Relaxed structures from a DFT study of a neutral N atom on Si's site in clean Si(001)-2×1, strained by +3.0% in its plane

They can include metastable forms and reference structures, such as a clean host or a free molecule. Learned potentials proposed many of the starting structures, and made any amorphous part.

A slab (H32NSi223, net moment 3 μB), relaxed in r2SCAN+rVV10 with the first 64 atoms held:
256
Lattice="15.836 0 0 0 15.836 0 0 0 30" pbc="T T F"
H 1.154 1.98 6
H 2.805 1.98 6
H 5.113 1.98 6
H 6.764 1.98 6
H 9.072 1.98 6
H 10.723 1.98 6
H 13.031 1.98 6
H 14.682 1.98 6
H 1.154 5.939 6
H 2.805 5.939 6
H 5.113 5.939 6
H 6.764 5.939 6
H 9.072 5.939 6
H 10.723 5.939 6
H 13.031 5.939 6
H 14.682 5.939 6
H 1.154 9.898 6
H 2.805 9.898 6
H 5.113 9.898 6
H 6.764 9.898 6
H 9.072 9.898 6
H 10.723 9.898 6
H 13.031 9.898 6
H 14.682 9.898 6
H 1.154 13.857 6
H 2.805 13.857 6
H 5.113 13.857 6
H 6.764 13.857 6
H 9.072 13.857 6
H 10.723 13.857 6
H 13.031 13.857 6
H 14.682 13.857 6
Si 0 1.98 6.942
Si 3.959 1.98 6.942
Si 7.918 1.98 6.942
Si 11.877 1.98 6.942
Si 0 5.939 6.942
Si 3.959 5.939 6.942
Si 7.918 5.939 6.942
Si 11.877 5.939 6.942
Si 0 9.898 6.942
Si 3.959 9.898 6.942
Si 7.918 9.898 6.942
Si 11.877 9.898 6.942
Si 0 13.857 6.942
Si 3.959 13.857 6.942
Si 7.918 13.857 6.942
Si 11.877 13.857 6.942
Si 0 0 8.273
Si 3.959 0 8.273
Si 7.918 0 8.273
Si 11.877 0 8.273
Si 0 3.959 8.273
Si 3.959 3.959 8.273
Si 7.918 3.959 8.273
Si 11.877 3.959 8.273
Si 0 7.918 8.273
Si 3.959 7.918 8.273
Si 7.918 7.918 8.273
Si 11.877 7.918 8.273
Si 0 11.877 8.273
Si 3.959 11.877 8.273
Si 7.918 11.877 8.273
Si 11.877 11.877 8.273
Si 1.98 0 9.594
Si 5.938 0 9.603
Si 9.898 0 9.597
Si 13.857 0 9.603
Si 1.979 3.958 9.596
Si 5.938 3.958 9.605
Si 9.897 3.958 9.598
Si 13.857 3.958 9.605
Si 1.979 7.918 9.597
Si 5.938 7.918 9.605
Si 9.898 7.918 9.599
Si 13.857 7.918 9.605
Si 1.979 11.878 9.596
Si 5.938 11.878 9.605
Si 9.897 11.878 9.598
Si 13.857 11.879 9.605
Si 1.98 1.977 10.919
Si 5.936 1.978 10.935
Si 9.897 1.978 10.924
Si 13.859 1.977 10.936
Si 1.979 5.937 10.921
Si 5.936 5.937 10.936
Si 9.897 5.937 10.924
Si 13.858 5.937 10.935
Si 1.979 9.899 10.921
Si 5.937 9.898 10.935
Si 9.898 9.899 10.923
Si 13.858 9.899 10.935
Si 1.98 13.859 10.919
Si 5.936 13.859 10.935
Si 9.897 13.858 10.923
Si 13.859 13.86 10.936
Si 0.012 1.973 12.256
Si 3.948 1.976 12.257
Si 7.923 1.976 12.257
Si 11.872 1.977 12.256
Si 0.01 5.935 12.258
Si 3.948 5.936 12.257
Si 7.924 5.936 12.257
Si 11.871 5.936 12.257
Si 0.01 9.9 12.257
Si 3.948 9.9 12.257
Si 7.924 9.899 12.256
Si 11.871 9.9 12.256
Si 0.012 13.862 12.256
Si 3.948 13.86 12.256
Si 7.924 13.859 12.256
Si 11.871 13.86 12.256
Si 0.018 0 13.595
Si 3.942 0 13.591
Si 7.923 0 13.59
Si 11.867 0.001 13.589
Si 0.018 3.95 13.582
Si 3.945 3.954 13.584
Si 7.926 3.954 13.584
Si 11.873 3.955 13.584
Si 0.012 7.918 13.583
Si 3.941 7.918 13.582
Si 7.924 7.918 13.582
Si 11.867 7.918 13.581
Si 0.018 11.885 13.581
Si 3.945 11.882 13.583
Si 7.926 11.881 13.583
Si 11.872 11.882 13.582
Si 5.93 0 14.894
Si 9.894 0 14.94
Si 13.86 0 14.893
Si 13.868 3.948 14.885
Si 1.98 3.951 14.943
Si 5.933 3.952 14.887
Si 9.9 3.952 14.929
Si 1.976 7.918 14.942
Si 5.93 7.918 14.882
Si 9.896 7.918 14.929
Si 13.858 7.918 14.883
Si 1.981 11.885 14.942
Si 5.934 11.884 14.885
Si 9.9 11.884 14.928
Si 13.867 11.888 14.883
Si 1.983 0 14.963
Si 5.93 1.977 16.215
Si 13.865 1.974 16.216
Si 5.926 5.935 16.194
Si 13.87 5.93 16.192
Si 5.926 9.902 16.192
Si 13.869 9.906 16.19
Si 5.931 13.858 16.213
Si 13.864 13.861 16.213
Si 1.986 1.983 16.306
Si 9.896 1.98 16.278
Si 1.976 5.931 16.276
Si 9.897 5.932 16.259
Si 1.976 9.905 16.275
Si 9.897 9.904 16.258
Si 1.986 13.852 16.305
Si 9.896 13.856 16.278
Si 7.873 5.93 17.54
Si 11.925 5.921 17.535
Si 7.873 9.907 17.538
Si 11.925 9.913 17.535
Si 4.006 1.985 17.608
Si 7.874 1.978 17.569
Si 11.916 1.972 17.569
Si 15.799 1.979 17.596
Si 3.989 5.934 17.567
Si 15.8 5.936 17.575
Si 3.99 9.903 17.565
Si 15.798 9.902 17.572
Si 4.007 13.849 17.606
Si 7.875 13.859 17.568
Si 11.917 13.863 17.568
Si 15.797 13.857 17.592
Si 7.871 7.919 18.835
Si 11.965 7.917 18.816
Si 7.881 0 18.898
Si 11.926 0 18.907
Si 4.011 3.98 18.933
Si 7.843 3.964 18.887
Si 11.916 3.954 18.887
Si 15.777 3.965 18.92
Si 3.994 7.921 18.875
Si 15.81 7.921 18.897
Si 4.012 11.856 18.932
Si 7.843 11.873 18.884
Si 11.915 11.881 18.885
Si 15.774 11.871 18.917
Si 4.022 15.833 18.936
Si 15.802 15.833 18.93
Si 9.936 7.918 19.98
Si 9.9 -0.001 20.131
Si 9.872 3.933 20.082
Si 1.969 3.967 20.137
Si 1.994 7.922 20.142
Si 1.967 11.869 20.134
Si 9.871 11.902 20.081
Si 1.994 15.831 20.168
Si 13.856 0.001 20.347
Si 5.939 7.918 20.267
Si 13.862 7.917 20.294
Si 13.824 11.869 20.349
Si 5.978 0.001 20.357
Si 5.952 3.997 20.383
Si 13.825 3.967 20.351
Si 5.954 11.839 20.381
Si 9.91 5.949 21.262
Si 9.908 9.887 21.26
Si 1.994 1.998 21.427
Si 9.875 1.986 21.417
Si 1.999 5.935 21.424
Si 1.999 9.909 21.428
Si 1.992 13.83 21.433
Si 9.873 13.849 21.416
Si 5.955 1.994 21.728
Si 13.823 1.981 21.725
Si 5.986 6.034 21.728
Si 13.822 5.976 21.699
Si 5.991 9.804 21.726
Si 13.816 9.859 21.695
Si 5.96 13.842 21.726
Si 13.817 13.855 21.722
Si 8.176 6.259 22.809
Si 8.179 9.581 22.811
Si 3.858 1.88 22.916
Si 11.722 1.903 22.935
Si 0.098 2.023 22.895
Si 8.034 2.141 22.944
Si 0.092 5.912 22.887
Si 11.68 6.012 22.85
Si 3.87 6.073 22.916
Si 3.878 9.767 22.916
Si 11.677 9.826 22.85
Si 0.082 9.911 22.889
Si 8.036 13.688 22.947
Si 0.087 13.827 22.898
Si 11.719 13.932 22.936
Si 3.866 13.952 22.916
N 8.767 7.919 23.341
Si 1.049 0.002 23.584
Si 3.09 3.977 23.57
Si 10.845 3.979 23.615
Si 1.048 7.916 23.595
Si 3.125 11.86 23.59
Si 10.835 11.857 23.612
Si 8.881 15.833 23.641
Si 10.524 7.918 23.769
Si 0.831 3.971 23.996
Si 0.836 11.865 23.959
Si 8.638 4.194 24.08
Si 8.631 11.639 24.1
Si 11.1 0 24.225
Si 3.259 7.921 24.309
Si 3.266 15.834 24.279

A slab (H32NSi223, net moment 3 μB), relaxed in r2SCAN+rVV10 with the first 64 atoms held:
256
Lattice="15.836 0 0 0 15.836 0 0 0 30" pbc="T T F"
H 1.154 1.98 6
H 2.805 1.98 6
H 5.113 1.98 6
H 6.764 1.98 6
H 9.072 1.98 6
H 10.723 1.98 6
H 13.031 1.98 6
H 14.682 1.98 6
H 1.154 5.939 6
H 2.805 5.939 6
H 5.113 5.939 6
H 6.764 5.939 6
H 9.072 5.939 6
H 10.723 5.939 6
H 13.031 5.939 6
H 14.682 5.939 6
H 1.154 9.898 6
H 2.805 9.898 6
H 5.113 9.898 6
H 6.764 9.898 6
H 9.072 9.898 6
H 10.723 9.898 6
H 13.031 9.898 6
H 14.682 9.898 6
H 1.154 13.857 6
H 2.805 13.857 6
H 5.113 13.857 6
H 6.764 13.857 6
H 9.072 13.857 6
H 10.723 13.857 6
H 13.031 13.857 6
H 14.682 13.857 6
Si 0 1.98 6.942
Si 3.959 1.98 6.942
Si 7.918 1.98 6.942
Si 11.877 1.98 6.942
Si 0 5.939 6.942
Si 3.959 5.939 6.942
Si 7.918 5.939 6.942
Si 11.877 5.939 6.942
Si 0 9.898 6.942
Si 3.959 9.898 6.942
Si 7.918 9.898 6.942
Si 11.877 9.898 6.942
Si 0 13.857 6.942
Si 3.959 13.857 6.942
Si 7.918 13.857 6.942
Si 11.877 13.857 6.942
Si 0 0 8.273
Si 3.959 0 8.273
Si 7.918 0 8.273
Si 11.877 0 8.273
Si 0 3.959 8.273
Si 3.959 3.959 8.273
Si 7.918 3.959 8.273
Si 11.877 3.959 8.273
Si 0 7.918 8.273
Si 3.959 7.918 8.273
Si 7.918 7.918 8.273
Si 11.877 7.918 8.273
Si 0 11.877 8.273
Si 3.959 11.877 8.273
Si 7.918 11.877 8.273
Si 11.877 11.877 8.273
Si 1.979 0 9.595
Si 5.938 0 9.604
Si 9.897 0 9.597
Si 13.857 0 9.603
Si 1.979 3.958 9.596
Si 5.938 3.958 9.605
Si 9.898 3.958 9.597
Si 13.857 3.957 9.605
Si 1.979 7.918 9.597
Si 5.938 7.918 9.605
Si 9.897 7.918 9.598
Si 13.857 7.918 9.605
Si 1.979 11.878 9.596
Si 5.938 11.878 9.605
Si 9.898 11.878 9.598
Si 13.857 11.879 9.605
Si 1.979 1.977 10.92
Si 5.937 1.978 10.936
Si 9.898 1.978 10.923
Si 13.858 1.977 10.936
Si 1.979 5.937 10.921
Si 5.937 5.937 10.935
Si 9.898 5.937 10.922
Si 13.858 5.937 10.935
Si 1.979 9.899 10.921
Si 5.937 9.899 10.935
Si 9.898 9.899 10.923
Si 13.858 9.899 10.935
Si 1.979 13.859 10.92
Si 5.937 13.858 10.936
Si 9.898 13.858 10.923
Si 13.859 13.859 10.936
Si 0.012 1.974 12.257
Si 3.948 1.976 12.256
Si 7.925 1.977 12.256
Si 11.87 1.976 12.256
Si 0.009 5.935 12.258
Si 3.948 5.936 12.256
Si 7.925 5.936 12.255
Si 11.87 5.937 12.256
Si 0.009 9.9 12.258
Si 3.948 9.9 12.256
Si 7.925 9.899 12.256
Si 11.871 9.9 12.257
Si 0.012 13.861 12.257
Si 3.948 13.86 12.256
Si 7.924 13.859 12.256
Si 11.871 13.86 12.257
Si 0.02 0 13.595
Si 3.945 0 13.591
Si 7.929 0 13.589
Si 11.871 0 13.59
Si 0.012 3.952 13.584
Si 3.941 3.955 13.583
Si 7.925 3.955 13.584
Si 11.866 3.955 13.582
Si 0.014 7.917 13.583
Si 3.945 7.918 13.581
Si 7.93 7.917 13.58
Si 11.87 7.918 13.582
Si 0.013 11.883 13.584
Si 3.942 11.882 13.583
Si 7.924 11.88 13.584
Si 11.869 11.881 13.584
Si 5.936 0 14.89
Si 9.9 0 14.942
Si 13.865 0 14.894
Si 13.857 3.95 14.884
Si 1.976 3.953 14.943
Si 5.93 3.952 14.883
Si 9.895 3.953 14.933
Si 1.98 7.918 14.939
Si 5.937 7.918 14.877
Si 9.901 7.918 14.931
Si 13.861 7.918 14.885
Si 1.977 11.883 14.943
Si 5.929 11.884 14.885
Si 9.897 11.883 14.931
Si 13.861 11.886 14.887
Si 1.986 0 14.962
Si 5.933 1.977 16.21
Si 13.859 1.977 16.212
Si 5.928 5.935 16.19
Si 13.862 5.93 16.193
Si 5.929 9.899 16.189
Si 13.867 9.904 16.195
Si 5.933 13.861 16.211
Si 13.864 13.861 16.216
Si 1.982 1.985 16.303
Si 9.898 1.979 16.282
Si 1.973 5.934 16.276
Si 9.899 5.934 16.263
Si 1.975 9.901 16.275
Si 9.9 9.903 16.261
Si 1.984 13.852 16.303
Si 9.9 13.856 16.281
Si 7.872 5.932 17.54
Si 11.922 5.924 17.548
Si 7.874 9.908 17.537
Si 11.923 9.913 17.546
Si 4.008 1.986 17.598
Si 7.873 1.972 17.569
Si 11.918 1.971 17.575
Si 15.792 1.985 17.591
Si 3.992 5.936 17.561
Si 15.793 5.935 17.57
Si 3.992 9.897 17.561
Si 15.799 9.898 17.574
Si 4.008 13.851 17.599
Si 7.876 13.86 17.567
Si 11.919 13.862 17.574
Si 15.798 13.854 17.595
Si 7.844 7.923 18.837
Si 11.936 7.92 18.837
Si 4.001 0.003 18.928
Si 15.769 0.006 18.921
Si 4.034 3.981 18.92
Si 7.873 3.961 18.879
Si 11.944 3.954 18.894
Si 15.788 3.97 18.918
Si 3.972 7.915 18.879
Si 15.769 7.913 18.897
Si 4.042 11.854 18.918
Si 7.873 11.874 18.882
Si 11.948 11.881 18.894
Si 15.795 11.866 18.92
Si 7.862 15.832 18.905
Si 11.904 15.834 18.914
Si 9.891 7.922 19.994
Si 1.96 0.003 20.143
Si 9.904 3.93 20.083
Si 1.997 3.968 20.119
Si 1.953 7.916 20.125
Si 2.008 11.867 20.115
Si 9.907 11.907 20.08
Si 9.874 15.834 20.144
Si 5.91 7.928 20.277
Si 13.827 7.923 20.32
Si 5.985 3.998 20.363
Si 13.856 3.977 20.367
Si 5.986 11.837 20.369
Si 13.862 11.859 20.366
Si 5.941 15.825 20.355
Si 13.828 15.831 20.356
Si 9.92 5.938 21.26
Si 9.922 9.904 21.265
Si 1.964 2.002 21.422
Si 9.892 1.983 21.423
Si 1.962 5.93 21.422
Si 1.985 9.896 21.411
Si 1.983 13.843 21.407
Si 9.893 13.85 21.423
Si 5.961 1.995 21.705
Si 13.838 1.984 21.725
Si 6.004 6.028 21.716
Si 13.811 5.983 21.73
Si 5.979 9.818 21.74
Si 13.826 9.86 21.738
Si 5.935 13.828 21.727
Si 13.852 13.845 21.732
Si 8.182 6.304 22.817
Si 8.175 9.539 22.818
Si 0.099 1.896 22.917
Si 3.869 1.998 22.893
Si 8.035 2.051 22.923
Si 11.74 2.063 22.921
Si 11.656 5.939 22.872
Si 0.088 6.042 22.914
Si 3.884 5.954 22.891
Si 0.114 9.798 22.918
Si 11.663 9.905 22.874
Si 3.852 9.981 22.924
Si 3.833 13.737 22.92
Si 8.029 13.775 22.918
Si 11.745 13.769 22.919
Si 0.125 13.931 22.915
N 8.806 7.922 23.39
Si 8.924 4.173 23.638
Si 2.923 7.952 23.629
Si 8.932 11.662 23.648
Si 1.007 11.861 23.605
Si 2.947 15.801 23.604
Si 0.79 3.971 23.741
Si 10.603 7.923 23.674
Si 11.039 15.833 23.802
Si 8.762 15.829 23.879
Si 3.14 3.978 23.959
Si 11.139 4.017 24.154
Si 11.148 11.821 24.165
Si 0.722 15.831 24.245
Si 0.698 7.919 24.277
Si 3.235 11.86 24.276

A slab (H32NSi223, net moment 1 μB), relaxed in r2SCAN+rVV10 with the first 64 atoms held:
256
Lattice="15.836 0 0 0 15.836 0 0 0 30" pbc="T T F"
H 1.154 1.98 6
H 2.805 1.98 6
H 5.113 1.98 6
H 6.764 1.98 6
H 9.072 1.98 6
H 10.723 1.98 6
H 13.031 1.98 6
H 14.682 1.98 6
H 1.154 5.939 6
H 2.805 5.939 6
H 5.113 5.939 6
H 6.764 5.939 6
H 9.072 5.939 6
H 10.723 5.939 6
H 13.031 5.939 6
H 14.682 5.939 6
H 1.154 9.898 6
H 2.805 9.898 6
H 5.113 9.898 6
H 6.764 9.898 6
H 9.072 9.898 6
H 10.723 9.898 6
H 13.031 9.898 6
H 14.682 9.898 6
H 1.154 13.857 6
H 2.805 13.857 6
H 5.113 13.857 6
H 6.764 13.857 6
H 9.072 13.857 6
H 10.723 13.857 6
H 13.031 13.857 6
H 14.682 13.857 6
Si 0 1.98 6.942
Si 3.959 1.98 6.942
Si 7.918 1.98 6.942
Si 11.877 1.98 6.942
Si 0 5.939 6.942
Si 3.959 5.939 6.942
Si 7.918 5.939 6.942
Si 11.877 5.939 6.942
Si 0 9.898 6.942
Si 3.959 9.898 6.942
Si 7.918 9.898 6.942
Si 11.877 9.898 6.942
Si 0 13.857 6.942
Si 3.959 13.857 6.942
Si 7.918 13.857 6.942
Si 11.877 13.857 6.942
Si 0 0 8.273
Si 3.959 0 8.273
Si 7.918 0 8.273
Si 11.877 0 8.273
Si 0 3.959 8.273
Si 3.959 3.959 8.273
Si 7.918 3.959 8.273
Si 11.877 3.959 8.273
Si 0 7.918 8.273
Si 3.959 7.918 8.273
Si 7.918 7.918 8.273
Si 11.877 7.918 8.273
Si 0 11.877 8.273
Si 3.959 11.877 8.273
Si 7.918 11.877 8.273
Si 11.877 11.877 8.273
Si 1.977 0.001 9.597
Si 5.939 0 9.604
Si 9.898 0 9.597
Si 13.858 0 9.604
Si 1.978 3.959 9.597
Si 5.939 3.959 9.604
Si 9.898 3.958 9.597
Si 13.857 3.959 9.603
Si 1.978 7.917 9.597
Si 5.939 7.917 9.604
Si 9.898 7.917 9.596
Si 13.857 7.917 9.603
Si 1.977 11.878 9.6
Si 5.939 11.877 9.605
Si 9.899 11.878 9.598
Si 13.858 11.877 9.605
Si 1.975 1.981 10.922
Si 5.938 1.979 10.934
Si 9.9 1.979 10.922
Si 13.858 1.98 10.934
Si 1.976 5.937 10.924
Si 5.939 5.938 10.934
Si 9.9 5.938 10.921
Si 13.857 5.937 10.934
Si 1.975 9.894 10.923
Si 5.938 9.897 10.934
Si 9.9 9.897 10.921
Si 13.857 9.896 10.933
Si 1.974 13.861 10.926
Si 5.938 13.858 10.935
Si 9.901 13.859 10.924
Si 13.861 13.858 10.936
Si 0.004 1.982 12.26
Si 3.948 1.98 12.252
Si 7.928 1.979 12.254
Si 11.873 1.981 12.256
Si 0.004 5.936 12.262
Si 3.95 5.937 12.253
Si 7.928 5.936 12.254
Si 11.872 5.937 12.256
Si 0.003 9.892 12.26
Si 3.949 9.895 12.252
Si 7.928 9.896 12.253
Si 11.872 9.895 12.255
Si 0.005 13.86 12.271
Si 3.948 13.862 12.253
Si 7.928 13.859 12.256
Si 11.877 13.86 12.257
Si 0.006 0.011 13.6
Si 3.947 0.005 13.584
Si 7.934 0.003 13.585
Si 11.877 0.004 13.587
Si 0.003 3.958 13.595
Si 3.943 3.957 13.58
Si 7.93 3.957 13.583
Si 11.867 3.959 13.585
Si 0.005 7.912 13.594
Si 3.95 7.915 13.581
Si 7.936 7.916 13.58
Si 11.872 7.916 13.585
Si 0.007 11.869 13.59
Si 3.937 11.879 13.572
Si 7.929 11.877 13.578
Si 11.872 11.877 13.578
Si 1.982 0.005 14.943
Si 5.939 0.008 14.884
Si 9.91 0.003 14.932
Si 13.854 0.017 14.916
Si 1.977 3.957 14.938
Si 5.935 3.956 14.878
Si 9.901 3.956 14.936
Si 13.847 3.96 14.904
Si 1.982 7.915 14.935
Si 5.945 7.915 14.878
Si 9.906 7.916 14.934
Si 13.852 7.909 14.907
Si 1.977 11.868 14.939
Si 5.926 11.882 14.863
Si 9.905 11.881 14.924
Si 13.853 11.871 14.895
Si 5.944 1.987 16.208
Si 5.945 5.931 16.193
Si 13.842 5.928 16.236
Si 5.93 9.906 16.176
Si 13.857 9.891 16.221
Si 5.926 13.855 16.183
Si 13.857 13.855 16.207
Si 1.985 1.985 16.287
Si 9.91 1.978 16.276
Si 13.841 2.002 16.251
Si 1.981 5.937 16.272
Si 9.904 5.935 16.274
Si 1.99 9.885 16.284
Si 9.91 9.903 16.259
Si 1.966 13.852 16.268
Si 9.905 13.858 16.264
Si 7.878 9.931 17.511
Si 3.982 13.844 17.543
Si 7.874 13.859 17.528
Si 4.008 1.986 17.581
Si 7.899 1.978 17.556
Si 11.888 2.002 17.629
Si 15.807 1.987 17.588
Si 4.005 5.936 17.553
Si 7.888 5.925 17.552
Si 11.893 5.924 17.611
Si 15.804 5.935 17.572
Si 4.016 9.877 17.574
Si 11.91 9.897 17.583
Si 15.809 9.892 17.575
Si 11.919 13.859 17.566
Si 15.792 13.853 17.577
Si 7.841 7.948 18.802
Si 15.756 0 18.904
Si 7.922 3.947 18.893
Si 4.043 3.986 18.903
Si 15.828 3.971 18.916
Si 4.032 7.885 18.91
Si 11.908 7.912 18.917
Si 15.796 7.908 18.899
Si 4.014 11.868 18.877
Si 7.874 11.894 18.857
Si 11.936 11.886 18.899
Si 15.797 11.867 18.906
Si 3.973 15.817 18.87
Si 7.84 15.825 18.86
Si 11.911 15.829 18.91
Si 11.892 3.978 19.008
Si 9.816 8.041 20.041
Si 2.035 3.971 20.142
Si 1.996 7.903 20.115
Si 2.001 11.868 20.115
Si 9.894 11.915 20.085
Si 1.949 15.824 20.1
Si 9.857 15.773 20.077
Si 6.017 3.952 20.307
Si 9.841 4.007 20.3
Si 13.896 3.955 20.338
Si 6.003 7.912 20.325
Si 13.859 7.917 20.328
Si 5.954 11.878 20.289
Si 13.868 11.874 20.344
Si 5.899 15.796 20.284
Si 13.829 0.003 20.365
Si 9.872 1.842 21.411
Si 1.982 1.966 21.386
Si 2.132 5.958 21.443
Si 9.776 6.185 21.426
Si 2.009 9.876 21.397
Si 9.848 9.977 21.357
Si 1.972 13.851 21.395
Si 9.876 13.852 21.401
Si 5.885 1.94 21.612
Si 13.86 2 21.737
Si 6.349 5.919 21.672
Si 13.889 5.936 21.675
Si 5.963 9.913 21.654
Si 13.825 9.881 21.707
Si 5.913 13.836 21.678
Si 13.851 13.849 21.727
N 8.16 5.896 22.438
Si 7.925 1.988 22.808
Si 8.902 4.157 22.8
Si 0.148 1.886 22.918
Si 3.843 2.048 22.874
Si 11.727 2.14 22.916
Si 4.116 5.839 22.92
Si 0.164 5.942 22.884
Si 11.776 5.851 22.863
Si 8.009 9.675 22.863
Si 0.111 9.868 22.884
Si 11.684 9.932 22.853
Si 3.888 9.99 22.867
Si 3.831 13.749 22.893
Si 7.994 13.837 22.886
Si 11.734 13.757 22.903
Si 0.125 13.947 22.916
Si 10.783 7.82 23.462
Si 8.914 11.737 23.525
Si 10.959 0.043 23.574
Si 1.101 3.93 23.595
Si 1.043 11.895 23.594
Si 2.968 15.821 23.58
Si 3.26 7.889 23.651
Si 8.434 7.411 23.869
Si 0.919 7.902 23.944
Si 8.673 0.037 23.959
Si 10.881 4.061 24.135
Si 3.346 3.954 24.227
Si 11.127 11.827 24.244
Si 3.273 11.86 24.253
Si 0.748 15.831 24.257
